Computed values

[r2SCAN meta-GGA] GaAg2Mg (space group P4/mmm, no. 123): mean Bader charge (Mg) = 1.58 e, mean Bader charge (Ag) = -0.80 e, mean Bader charge (Ga) = 0.02 e
[r2SCAN meta-GGA] AuCoLa4 (space group C2/c, no. 15): mean Bader charge (La) = 0.97 e, mean Bader charge (Co) = -1.81 e, mean Bader charge (Au) = -2.07 e
[r2SCAN meta-GGA] Cu6ZrSi2 (space group P4/mmm, no. 123): mean Bader charge (Zr) = 1.61 e, mean Bader charge (Cu) = -0.12 e, mean Bader charge (Si) = -0.44 e
[r2SCAN meta-GGA] Al12Pd7Ca2 (space group P-6, no. 174): mean Bader charge (Ca) = 1.40 e, mean Bader charge (Pd) = -2.87 e, mean Bader charge (Al) = 1.44 e
[r2SCAN meta-GGA] NaPrSe2O8 (space group P-1, no. 2): mean Bader charge (Na) = 0.92 e, mean Bader charge (Pr) = 2.37 e, mean Bader charge (Se) = 2.98 e, mean Bader charge (O) = -1.16 e
[r2SCAN+rVV10] C24H28B2N4Ni (space group P-1): mean Bader charge (N) = -1.31 e, mean Bader charge (H) = 0.03 e, mean Bader charge (Ni) = 0.97 e, mean Bader charge (B) = 1.99 e, mean Bader charge (C) = -0.02 e
[r2SCAN meta-GGA] Ir5MoHf6 (space group Cmmm, no. 65): mean Bader charge (Hf) = 1.68 e, mean Bader charge (Mo) = -0.76 e, mean Bader charge (Ir) = -1.86 e
[r2SCAN meta-GGA] ZnNi2B (space group C2/m, no. 12): mean Bader charge (Ni) = -0.02 e, mean Bader charge (Zn) = 0.26 e, mean Bader charge (B) = -0.22 e
[r2SCAN+rVV10] scandium sesquitelluride (Sc2Te3) (space group P-1, no. 2): mean Bader charge (Sc) = 1.69 e, mean Bader charge (Te) = -1.12 e
[r2SCAN meta-GGA] ZnIrSr4 (space group C2/c, no. 15): mean Bader charge (Sr) = 1.07 e, mean Bader charge (Ir) = -2.25 e, mean Bader charge (Zn) = -2.04 e
[r2SCAN+rVV10] Ti2AgTe4 (space group P-1, no. 2): mean Bader charge (Ag) = 0.22 e, mean Bader charge (Ti) = 1.45 e, mean Bader charge (Te) = -0.78 e
[r2SCAN meta-GGA] Co6TiSc5 (space group Cmmm, no. 65): mean Bader charge (Sc) = 1.43 e, mean Bader charge (Ti) = 1.26 e, mean Bader charge (Co) = -1.40 e
[r2SCAN+rVV10] Rb3Bi3SnS8 (space group R-3m): mean Bader charge (Rb) = 0.81 e, mean Bader charge (Bi) = 1.38 e, mean Bader charge (Sn) = 1.70 e, mean Bader charge (S) = -1.04 e
[r2SCAN meta-GGA] OsCs3H7 (space group Fmm2, no. 42): mean Bader charge (Cs) = 0.79 e, mean Bader charge (Os) = 0.49 e, mean Bader charge (H) = -0.41 e
[r2SCAN+rVV10] C5H11N3S (space group P21/c, no. 14): mean Bader charge (C) = 0.35 e, mean Bader charge (H) = 0.13 e, mean Bader charge (N) = -1.01 e, mean Bader charge (S) = -0.10 e
[r2SCAN meta-GGA] GaAuBa (space group P63/mmc, no. 194): mean Bader charge (Ba) = 1.28 e, mean Bader charge (Au) = -1.14 e, mean Bader charge (Ga) = -0.13 e
[r2SCAN meta-GGA] PdRu5Ta6 (space group Immm, no. 71): mean Bader charge (Ta) = 1.16 e, mean Bader charge (Ru) = -1.18 e, mean Bader charge (Pd) = -1.03 e
[r2SCAN meta-GGA] IrAgS2 (space group P21/m, no. 11): mean Bader charge (Ag) = 0.30 e, mean Bader charge (Ir) = 0.62 e, mean Bader charge (S) = -0.46 e
[r2SCAN+rVV10] C13H13N3O4 (space group Pc, no. 7): mean Bader charge (C) = 0.27 e, mean Bader charge (H) = 0.19 e, mean Bader charge (O) = -0.89 e, mean Bader charge (N) = -0.79 e
[r2SCAN+rVV10] Cd(H2PO4)2·2H2O (space group P21/c, no. 14): mean Bader charge (Cd) = 1.45 e, mean Bader charge (H) = 0.66 e, mean Bader charge (P) = 3.88 e, mean Bader charge (O) = -1.45 e
[r2SCAN meta-GGA] RuLa2CaO6 (space group P21/c, no. 14): mean Bader charge (Ca) = 1.53 e, mean Bader charge (La) = 2.14 e, mean Bader charge (Ru) = 1.83 e, mean Bader charge (O) = -1.27 e
[r2SCAN+rVV10] thallium(I) difluorophosphate (TlPO2F2) (space group Cmcm, no. 63): mean Bader charge (Tl) = 0.89 e, mean Bader charge (P) = 3.87 e, mean Bader charge (O) = -1.53 e, mean Bader charge (F) = -0.85 e
[r2SCAN meta-GGA] Al2PrSi2 (space group P-3m1, no. 164): mean Bader charge (Pr) = 1.44 e, mean Bader charge (Al) = 1.78 e, mean Bader charge (Si) = -2.50 e
[r2SCAN meta-GGA] Pt6AgSn (space group P4/mmm): mean Bader charge (Pt) = -0.27 e, mean Bader charge (Ag) = 0.33 e, mean Bader charge (Sn) = 1.30 e